Computed values

- IrAl in Pm-3m, H migration by the interstitial mechanism, at the highest saddle for diffusion in three dimensions, H next to 1 Ir and 2 Al: r2SCAN meta-GGA (remark: the real crystal is probably full of vacancies, unlike this ideal one) lower vibrational energy ħω of H perpendicular to the migration path (host atoms fixed) 194 meV, ħω of H (stiffer of two modes perpendicular to the path, fixed host) 216 meV
- gaseous Zr(NHMe)(OMe)3⁻, doublet, anion of: trimethoxo(methylamido)zirconium: ωB97X-D3(BJ) (remark: the ion is at best metastable) max. bond angle O-Zr-O 162 deg
- hydroxyl-terminated α-Al2O3(0001) at a bridging OH coverage of 15.3 nm⁻², C atom (in C2H6AlO; bonded to 2 H, C and Al) of the adsorbed product of the step O-AlEt2* + H2O → O-AlEt(OH)* + C2H6 (earlier: AlEt3 monomer binds at O-H and loses Et as C2H6), coverage 0.73 per nm²: r2SCAN ΔSCF on r2SCAN+rVV10 geometries (remark: not checked against measurements; the product may have lower forms) ΔBE(C 1s) vs. C bonded to 2 H, C and Al in AlEt3(g) -1.50 eV, initial-state part of the C 1s shift (relative to C bonded to 2 H, C and Al in gaseous AlEt3) -0.81 eV, final-state (screening) part of the C 1s shift (relative to C bonded to 2 H, C and Al in gaseous AlEt3) -0.69 eV
- β-Si3N4(0001) covered with NH2 (6.0 nm⁻²) and NH (6.0 nm⁻²), band of the antisymmetric N-H stretch of weakly hydrogen-bonded NH2 bonded to Si (3 modes per cell) at the reacting site before the step N-H* + Hf(OMe)4 → N-Hf(OMe)3* + MeOH, 1.5 nm² cell: r2SCAN+rVV10 (remark: such values missed their lab check in r2SCAN+rVV10) intensity-weighted mean harmonic frequency 3600 cm^-1, harmonic wavenumber after deuteration (H → D) 2654 cm^-1
- AlCl3 adsorbed on Ru(0001), with a full layer of H in fcc hollows, coverage 0.99 per nm², intact: r2SCAN+rVV10 energy cost of deforming the surface to its adsorbed geometry 0.13 eV, E(adsorbate in adsorbed geometry) − E(relaxed free adsorbate) 0.65 eV, interaction energy of the deformed adsorbate and surface -1.53 eV, dispersion component of the adsorption energy from the nonlocal correlation functional -0.46 eV, zero-point vibrational energy difference upon adsorption 0.01 eV, highest-frequency harmonic mode of the adsorbate 516 cm^-1
- gas-phase ion-pair formation e⁻ + GaH3(NHMe2) → GaH2(NHMe2)⁺ + H⁻ + e⁻: PBE0-D3(BJ)//ωB97X-D3(BJ) (remark: not checked against measurements) thermodynamic energy threshold E_thr at 0 K 8.23 eV
- germanium-doped Hf0.5Zr0.5O2, monoclinic P21/c polymorph, 6.25% cation-site doping, stress-free, one quasi-random Hf15Zr15Ge2O64 cell: r2SCAN meta-GGA mean static k value at fixed strain 19.1, lowest principal clamped static permittivity ε^S 16.2, intermediate principal static dielectric constant at constant strain 19.6, maximum principal value of the clamped static dielectric tensor (constant strain) 21.5
- aluminum–antimony neutral-atom pair in isolation, lowest electronic state found, relative to the separate atoms: scalar-relativistic MP2 (remark: not checked against measurements) interaction energy ΔE_int at 0.6 Å 736.2 eV, interaction energy ΔE_int at 0.7 Å 456.2 eV, interaction energy ΔE_int at 0.8 Å 279.8 eV, interaction energy ΔE_int at 0.9 Å 172.3 eV, interaction energy ΔE_int at 1 Å 108.8 eV, interaction energy ΔE_int at 1.1 Å 70.75 eV
- tetragonal (P42/nmc) Hf0.5Zr0.5O2 with N on 1.56% of the anion sites and F on 1.56% of the anion sites, stress-free, one quasi-random Hf16Zr16O62NF cell: HSE06 hybrid DFT (remark: not checked against measurements; the tetragonal cell is distorted, and is tetragonal only on average) short lattice constant of the pseudocubic cell 5.092 angstrom, second-longest pseudocubic lattice parameter 5.094 angstrom, pseudocubic long-axis length 5.240 angstrom
- reaction cyclo[C(CH3)CH2CH2CH2CH2]* → cyclo[C(CH3)CH2CH2CH2CH]* + H* on Si-terminated ZrSi2(021) (axes c < a < b): harmonic transition-state theory on r2SCAN+rVV10//rev-vdW-DF2 (remark: the same calculation in rev-vdW-DF2 missed its lab check on barriers) log₁₀ of the forward rate constant k_f (s⁻¹) at 200 °C -1.1, log₁₀ of the forward rate constant k_f (s⁻¹) at 300 °C 1.2, log₁₀ of the forward rate constant k_f (s⁻¹) at 400 °C 2.9, log10 k_b (s⁻¹ per site, unit coverages) at 300 °C 0.3
- aqueous [Al(HO2)3(H2O)3], octahedral, singlet, ligand bound by 3 O, protonated at O ×3; ligand, in any protonation state: peroxide: B3LYP-D4/C-PCM with 12 explicit outer waters d_av(Al–O_ligand) 1.879 angstrom, ⟨r(Al–OH2)⟩ 1.951 angstrom, number of hydrogen bonds donated to outer-sphere water molecules 6, number of solute–outer water hydrogen bonds with the solute as acceptor 5
- antipolar Pbca phase of ZrO2 with 6.25% of the cations replaced by Gd, another 3.12% by Ti and 1.56% of the O atoms removed for charge compensation, stress-free, one quasi-random Zr29Gd2TiO63 cell: r2SCAN+rVV10 effective coordination number of O 3.3, mean interatomic distance from O to its bonded neighbors 2.140 angstrom
- adlayer of MoCp on Mo(321), 1.67 nm² cell: optB88-vdW//rev-vdW-DF2 (remark: not checked against measurements; at best metastable in rev-vdW-DF2; a forced packing, past saturation) E_form per adsorbate (mean, 5.4 nm⁻², reference states Mo(s), CH4(g), H2(g)) 5.96 eV
- amorphous TiO2 film surface with an areal OH density of 4.1/nm², reaction O-H* + Hf(MeCp)2Me(OMe) → O-Hf(MeCp)2(OMe)* + CH4 (Hf(MeCp)2Me(OMe) = methoxo(methyl)bis(methylcyclopentadienyl)hafnium), 1.46 nm² cell, gas at 10 Pa: transition-state theory on rev-vdW-DF2//r2SCAN+rVV10 (remark: this method missed its lab check on sticking probabilities; one patch of a glass that a learned potential made) log10(net TOF / s⁻¹) at 150 °C, without competing reactions 4.1, log10(net TOF / s⁻¹) at 250 °C, without competing reactions 3.3, log10(net TOF / s⁻¹) at 350 °C, without competing reactions 2.1, log10(net TOF / s⁻¹) at 450 °C, without competing reactions 1.1
- the product complex of the gas-phase reaction H2O + Si(OH)3(Si(OH)3) → SiH(OH)3 + Si(OH)4, singlet; second reactant: a molecular model of an oxygen vacancy, which is an Si-Si bond; surface modeled: silica: ωB97M-V//ωB97X-D3(BJ) (remark: not checked against measurements) enthalpy at 298 K with respect to the infinitely separated reactants -184.0 kJ/mol
- bare Cu(111), reaction Hf(NMe2)4 → C8H23HfN4* + H* (by C-H scission; Hf(NMe2)4 = tetrakis(dimethylamido)hafnium) at a full inhibitor layer of pyrrole (bound by pyrrole → C4H4N* + ½ H2; 4.0 per nm²), less one molecule per cell,, 1.48 nm² cell: r2SCAN+rVV10 Bader charge on the reacting C atom in the transition state 0.59 e, Bader charge on the reacting H atom in the transition state -0.23 e